{"compound": "vanadium disilicide (VSi2)", "space_group": "P6_222", "system": "V_Si–C complex, C next to 5 Si and 5 V", "method": "r2SCAN", "shortest C-Si distance [Å]": 2.30, "shortest C-V distance [Å]": 2.40, "distance of C from the nearest ideal Si site (a vacated one) [Å]": 0.12}